crystal  symmetry  system  functional  m_e* [mₑ]
rocksalt beryllium monoxide  -  -  HSE06 with spin-orbit coupling where it matters, over all directions  0.44
monoclinic LiCuAl2S4  P2_1  -  r2SCAN, without spin-orbit coupling, over all directions  0.34
ZnBe2S3  P61  -  r2SCAN, without spin-orbit coupling, over all directions  0.66
tetragonal ordered Mg0.2Cd0.8O  I-4  -  HSE06 with spin-orbit coupling where it matters, over all directions  0.23
2H-silver aluminium oxide  -  -  r2SCAN, without spin-orbit coupling, over all directions  0.54
SnO(SeO4)  C2/c  -  r2SCAN+rVV10  0.46
ZnSiN2  Pmc21  -  HSE06 with spin-orbit coupling where it matters  0.35
monoclinic BaMg3Al2Ge2O10Cl2  C2  carriers: electrons  HSE06 with spin-orbit coupling where it matters, over all directions  0.40
monoclinic GaAlO3  -  -  HSE06 with spin-orbit coupling where it matters, over all directions  0.36